We ran r²SCAN on tetragonal TiGeO<sub>4</sub> (I-4) and found that its E<sub>f</sub> is -2.46 eV/atom.

We ran r²SCAN+D3 on monoclinic Ba<sub>2</sub>N<sub>2</sub>Te (C2/m) and found that its E<sub>f</sub> is -1.20 eV/atom.

We ran vdW-DF3-opt2 on trigonal Zn<sub>2</sub>PtTe<sub>2</sub>I<sub>4</sub> (P-3m1) and found that its E<sub>f</sub> is -0.42 eV/atom.

When orthorhombic LiLaSnSi (Cmcm) is calculated with r²SCAN, the E<sub>f</sub> is -0.68 eV/atom.

When tetragonal LaScSb (I4/mmm) is calculated with GGA-PBEsol, the E<sub>f</sub> is -0.91 eV/atom.

We ran r²SCAN on orthorhombic RuOsB<sub>2</sub> (Imm2) and found that its E<sub>f</sub> is -0.32 eV/atom.

We ran r²SCAN+rVV10 on KNdBi6 (Fm-3m) and found that its E<sub>f</sub> is -0.36 eV/atom.

When Li2LaMg (Cmcm) is calculated with r²SCAN, the E<sub>f</sub> is 0.03 eV/atom.

When hexagonal CaLaO(BO<sub>3</sub>) (P-62m) is calculated with r²SCAN, the E<sub>f</sub> is -3.25 eV/atom.

We ran r²SCAN+rVV10 on tetragonal NaCu<sub>2</sub>TaS<sub>4</sub> (P-42m) and found that its E<sub>f</sub> is -0.87 eV/atom.

When tetragonal V<sub>3</sub>O<sub>6</sub>(PO<sub>4</sub>) (P-4) is calculated with r²SCAN+rVV10, the E<sub>f</sub> is -2.47 eV/atom.

We ran r²SCAN on rhombohedral PbBr<sub>3</sub> (R-3) and found that its E<sub>f</sub> is -0.69 eV/atom.

When NaSiBO4 (I-4) is calculated with HSE, the E<sub>f</sub> is -2.62 eV/atom.

We ran r²SCAN on tetragonal AcRu<sub>2</sub>In<sub>2</sub>B (P4/mmm) and found that its E<sub>f</sub> is -0.42 eV/atom.

When rhombohedral Li<sub>2</sub>Tm<sub>3</sub>PS<sub>4</sub> (R3m) is calculated with r²SCAN, the E<sub>f</sub> is -2.06 eV/atom.

We ran r²SCAN+rVV10 on cubic rubidium calcium fluoride and found that its E<sub>f</sub> is -3.76 eV/atom.

When hexagonal WTcP<sub>2</sub> (P-6m2) is calculated with r²SCAN, the E<sub>f</sub> is -0.48 eV/atom.

When trigonal Hg<sub>6</sub>(PF<sub>6</sub>)Te<sub>4</sub>F<sub>3</sub> (P3m1) is calculated with r²SCAN, the E<sub>f</sub> is -1.46 eV/atom.

We ran LDA on tetragonal Na<sub>12</sub>Ti<sub>2</sub>SiS<sub>12</sub> (P-42<sub>1</sub>c) and found that its E<sub>f</sub> is -1.22 eV/atom.

When orthorhombic CaRh<sub>2</sub>PtB<sub>2</sub> (Cmmm) is calculated with r²SCAN, the E<sub>f</sub> is -0.66 eV/atom.

We ran r²SCAN on trigonal V<sub>2</sub>CrOs<sub>2</sub>Si (P-3m1) and found that its E<sub>f</sub> is -0.42 eV/atom.

When monoclinic Li<sub>3</sub>Sn<sub>2</sub>Cl<sub>7</sub> (Cm) is calculated with GGA-PBEsol, the E<sub>f</sub> is -1.46 eV/atom.

We ran r²SCAN on tetragonal Mg<sub>2</sub>HfTl (P4/mmm) and found that its E<sub>f</sub> is -0.02 eV/atom.

When trigonal Cs<sub>2</sub>Lu<sub>3</sub>Zn<sub>5</sub>Ge<sub>5</sub> (P3m1) is calculated with r²SCAN, the E<sub>f</sub> is -0.45 eV/atom.

When hexagonal Re<sub>2</sub>C (P6<sub>3</sub>/mmc) is calculated with r²SCAN+rVV10, the E<sub>f</sub> is -0.10 eV/atom.

We ran r²SCAN on orthorhombic potassium peroxide (K<sub>2</sub>O<sub>2</sub>) (Cmce) and found that its E<sub>f</sub> is -1.18 eV/atom. When K2O2 (Cmce) is measured, the formation enthalpy is -496 kJ/mol, or -1.29 eV/atom (298 K).

When hexagonal HfTaCAs (P-6m2) is calculated with r²SCAN, the E<sub>f</sub> is -0.91 eV/atom.

We ran r²SCAN on rocksalt yttrium bismuthide and found that its E<sub>f</sub> is -1.13 eV/atom. In the lab, YBi (Fm-3m) shows a formation enthalpy of -44 kcal/mol, or -0.954 eV/atom (NaCl type).

When monoclinic Hg<sub>2</sub>UO<sub>4</sub> (P2/m) is calculated with r²SCAN+rVV10, the E<sub>f</sub> is -1.97 eV/atom.

When monoclinic YScSe<sub>2</sub>I<sub>2</sub> (P2<sub>1</sub>/m) is calculated with vdW-DF-cx, the E<sub>f</sub> is -1.62 eV/atom.

We ran r²SCAN on tetragonal CsAgF<sub>3</sub> (I4/mcm) and found that its E<sub>f</sub> is -2.09 eV/atom.

We ran HSE on PbBiO2I (C2/m) and found that its E<sub>f</sub> is -1.07 eV/atom.